With r2SCAN, we obtain for cobaltic sulfide (space group R-3, #148) an orbital-resolved DOS at E_F for Co 3d (eV⁻¹ per Co atom) of 0.41 and an orbital-resolved DOS at E_F for S 3p (eV⁻¹ per S atom) of 0.34.

Calculations on Fe3Co3Ni2 (space group Immm) with r2SCAN yield an orbital-resolved DOS at E_F for Fe 3d (eV⁻¹ per Fe atom) of 0.26, an orbital-resolved DOS at E_F for Co 3d (eV⁻¹ per Co atom) of 0.20 and an orbital-resolved DOS at E_F for Ni 3d (eV⁻¹ per Ni atom) of 0.65.

With r2SCAN, we obtain for Y2CoNi3Ga4 (space group P-4m2, #115) an orbital-resolved DOS at E_F for Y 4d (eV⁻¹ per Y atom) of 0.74, an orbital-resolved DOS at E_F for Co 3d (eV⁻¹ per Co atom) of 0.72, an orbital-resolved DOS at E_F for Ni 3d (eV⁻¹ per Ni atom) of 0.54, an orbital-resolved DOS at E_F for Ga 4s (eV⁻¹ per Ga atom) of 0.044 and an orbital-resolved DOS at E_F for Ga 4p (eV⁻¹ per Ga atom) of 0.43.

With r2SCAN, we obtain for YPt3Si (space group I4mm) an orbital-resolved DOS at E_F for Y 4d (eV⁻¹ per Y atom) of 0.56, an orbital-resolved DOS at E_F for Pt 5d (eV⁻¹ per Pt atom) of 0.23 and an orbital-resolved DOS at E_F for Si 3p (eV⁻¹ per Si atom) of 0.31.

With r2SCAN, we obtain for Ti5NbAl4 (space group P4/mmm) an orbital-resolved DOS at E_F for Ti 3d (eV⁻¹ per Ti atom) of 0.83, an orbital-resolved DOS at E_F for Nb 4d (eV⁻¹ per Nb atom) of 0.85 and an orbital-resolved DOS at E_F for Al 3p (eV⁻¹ per Al atom) of 0.17.

With r2SCAN, we obtain for HfZrPd6 (space group P63/mmc) an orbital-resolved DOS at E_F for Hf 5d (eV⁻¹ per Hf atom) of 0.23, an orbital-resolved DOS at E_F for Zr 4d (eV⁻¹ per Zr atom) of 0.22 and an orbital-resolved DOS at E_F for Pd 4d (eV⁻¹ per Pd atom) of 0.067.

With r2SCAN, we obtain for Ti4V2In5 (space group P2/m, #10) an orbital-resolved DOS at E_F for Ti 3d (eV⁻¹ per Ti atom) of 0.56, an orbital-resolved DOS at E_F for V 3d (eV⁻¹ per V atom) of 0.34, an orbital-resolved DOS at E_F for In 5s (eV⁻¹ per In atom) of 0.014 and an orbital-resolved DOS at E_F for In 5p (eV⁻¹ per In atom) of 0.14.

Calculations on CaAu2Zn3 (space group C2/m, #12) with r2SCAN yield an orbital-resolved DOS at E_F for Ca 3d (eV⁻¹ per Ca atom) of 0.35, an orbital-resolved DOS at E_F for Au 5d (eV⁻¹ per Au atom) of 0.047 and an orbital-resolved DOS at E_F for Zn 3d (eV⁻¹ per Zn atom) of 0.005.

With r2SCAN, we obtain for BaZr3N4 (space group P63/mmc, #194) an orbital-resolved DOS at E_F for Ba 5d (eV⁻¹ per Ba atom) of 0.34, an orbital-resolved DOS at E_F for Zr 4d (eV⁻¹ per Zr atom) of 0.39 and an orbital-resolved DOS at E_F for N 2p (eV⁻¹ per N atom) of 0.081.

Calculations on Y2AsO (space group Pmmn, #59) with r2SCAN yield an orbital-resolved DOS at E_F for Y 4d (eV⁻¹ per Y atom) of 0.58, an orbital-resolved DOS at E_F for As 4s (eV⁻¹ per As atom) of 0.006, an orbital-resolved DOS at E_F for As 4p (eV⁻¹ per As atom) of 0.054 and an orbital-resolved DOS at E_F for O 2p (eV⁻¹ per O atom) of 0.016.

Calculations on PuPt2GeH (space group Cmcm) with r2SCAN yield an orbital-resolved DOS at E_F for Pu 6d (eV⁻¹ per Pu atom) of 0.28, an orbital-resolved DOS at E_F for Pu 5f (eV⁻¹ per Pu atom) of 1.02, an orbital-resolved DOS at E_F for Pt 5d (eV⁻¹ per Pt atom) of 0.17, an orbital-resolved DOS at E_F for Ge 4s (eV⁻¹ per Ge atom) of 0.038, an orbital-resolved DOS at E_F for Ge 4p (eV⁻¹ per Ge atom) of 0.27 and an orbital-resolved DOS at E_F for H 1s (eV⁻¹ per H atom) of 0.027.

With r²SCAN+rVV10, we obtain for CaZn3Sb3 (space group P63/m) an orbital-resolved DOS at E_F for Ca 3d (eV⁻¹ per Ca atom) of 0.15, an orbital-resolved DOS at E_F for Zn 3d (eV⁻¹ per Zn atom) of 0.026, an orbital-resolved DOS at E_F for Sb 5s (eV⁻¹ per Sb atom) of 0.009 and an orbital-resolved DOS at E_F for Sb 5p (eV⁻¹ per Sb atom) of 0.81.

Calculations on Pt2AuTe3 (space group P-3m1, #164) with r2SCAN yield an orbital-resolved DOS at E_F for Pt 5d (eV⁻¹ per Pt atom) of 0.22, an orbital-resolved DOS at E_F for Au 5d (eV⁻¹ per Au atom) of 0.22, an orbital-resolved DOS at E_F for Te 5s (eV⁻¹ per Te atom) of 0.019 and an orbital-resolved DOS at E_F for Te 5p (eV⁻¹ per Te atom) of 0.39.

Calculations on BaAg4Al4 (space group P42/nmc, #137) with r2SCAN yield an orbital-resolved DOS at E_F for Ba 5d (eV⁻¹ per Ba atom) of 0.72, an orbital-resolved DOS at E_F for Ag 4d (eV⁻¹ per Ag atom) of 0.061 and an orbital-resolved DOS at E_F for Al 3p (eV⁻¹ per Al atom) of 0.46.

Calculations on K2RhOs3O12 (space group R-3m, #166) with r2SCAN yield an orbital-resolved DOS at E_F for Rh 4d (eV⁻¹ per Rh atom) of 0.41, an orbital-resolved DOS at E_F for Os 5d (eV⁻¹ per Os atom) of 0.97 and an orbital-resolved DOS at E_F for O 2p (eV⁻¹ per O atom) of 0.24.

Calculations on Hf2ZnC (space group R-3m, #166) with r2SCAN yield an orbital-resolved DOS at E_F for Hf 5d (eV⁻¹ per Hf atom) of 0.58, an orbital-resolved DOS at E_F for Zn 3d (eV⁻¹ per Zn atom) of 0.008 and an orbital-resolved DOS at E_F for C 2p (eV⁻¹ per C atom) of 0.13.

With r2SCAN, we obtain for MgCu8Ga3 (space group P3m1, #156) an orbital-resolved DOS at E_F for Cu 3d (eV⁻¹ per Cu atom) of 0.089, an orbital-resolved DOS at E_F for Ga 4s (eV⁻¹ per Ga atom) of 0.085 and an orbital-resolved DOS at E_F for Ga 4p (eV⁻¹ per Ga atom) of 0.39.

Calculations on Ni2AgSi4 (space group R-3m, #166) with r2SCAN yield an orbital-resolved DOS at E_F for Ni 3d (eV⁻¹ per Ni atom) of 0.19, an orbital-resolved DOS at E_F for Ag 4d (eV⁻¹ per Ag atom) of 0.074 and an orbital-resolved DOS at E_F for Si 3p (eV⁻¹ per Si atom) of 0.21.

Calculations on BaCaAgZn (space group Amm2, #38) with r2SCAN yield an orbital-resolved DOS at E_F for Ba 5d (eV⁻¹ per Ba atom) of 1.14, an orbital-resolved DOS at E_F for Ca 3d (eV⁻¹ per Ca atom) of 0.48, an orbital-resolved DOS at E_F for Ag 4d (eV⁻¹ per Ag atom) of 0.029 and an orbital-resolved DOS at E_F for Zn 3d (eV⁻¹ per Zn atom) of 0.006.

With r²SCAN+rVV10, we obtain for Zr2BCl2 (space group R-3m, #166) an orbital-resolved DOS at E_F for Zr 4d (eV⁻¹ per Zr atom) of 0.44, an orbital-resolved DOS at E_F for B 2p (eV⁻¹ per B atom) of 0.12 and an orbital-resolved DOS at E_F for Cl 3p (eV⁻¹ per Cl atom) of 0.048.

With r2SCAN, we obtain for Pd7Se2 (space group P21/c) an orbital-resolved DOS at E_F for Pd 4d (eV⁻¹ per Pd atom) of 0.41 and an orbital-resolved DOS at E_F for Se 4p (eV⁻¹ per Se atom) of 0.48.

Calculations on EuV2O2F8 (space group P-1, #2) with r²SCAN+rVV10 yield an orbital-resolved DOS at E_F for Eu 5d (eV⁻¹ per Eu atom) of 0.062, an orbital-resolved DOS at E_F for Eu 4f (eV⁻¹ per Eu atom) of 2.75, an orbital-resolved DOS at E_F for V 3d (eV⁻¹ per V atom) of 2.40, an orbital-resolved DOS at E_F for O 2p (eV⁻¹ per O atom) of 0.003 and an orbital-resolved DOS at E_F for F 2p (eV⁻¹ per F atom) of 0.12.

Calculations on scandium disilicide (space group Cmcm, #63) with r2SCAN yield an orbital-resolved DOS at E_F for Sc 3d (eV⁻¹ per Sc atom) of 0.49 and an orbital-resolved DOS at E_F for Si 3p (eV⁻¹ per Si atom) of 0.23.

With r2SCAN, we obtain for Ti5Si2As (space group I4/mcm, #140) an orbital-resolved DOS at E_F for Ti 3d (eV⁻¹ per Ti atom) of 1.17, an orbital-resolved DOS at E_F for Si 3p (eV⁻¹ per Si atom) of 0.14, an orbital-resolved DOS at E_F for As 4s (eV⁻¹ per As atom) of 0.012 and an orbital-resolved DOS at E_F for As 4p (eV⁻¹ per As atom) of 0.060.